First-principles data

With r2SCAN, we obtain for Y₈Si (P2₁/c) a D_calc of 4.32 g/cc, an energy above the convex hull of competing phases of 37 meV/atom, a cohesive energy of 4.38 eV/atom and a Fermi-level density of states of 0.66 per eV per atom.

With r2SCAN, we obtain for Ca3Sn (Pm-3m) a D_calc of 3.18 g/cc, an energy above the convex hull of competing phases of 53 meV/atom, a cohesive energy of 2.90 eV/atom and a Fermi-level density of states of 0.09 per eV per atom.